Calculated properties

Calculations on a wurtzite-phase Al₀.₆₇Sc₀.₃₃N (0001) layer between two grounded Ru (0001) contacts (8 cation planes thick, ordered alloy with zigzag chains of the rarer cation, hcp Ru strained to fit the film, abrupt single-domain model, with 2/3 N added for each outermost cation at its top interface, polarized toward the top interface, at the interface that the polarization points toward) with r2SCAN+rVV10 (remark: not checked against measurements) yield a density of atomic contacts across the interface between film-side Al and electrode-side Ru of 3.6 per nm², a minimum distance between Al in the film and Ru in the electrode of 3.11 Å and an avg. contact length, film Al to electrode Ru of 3.15 Å.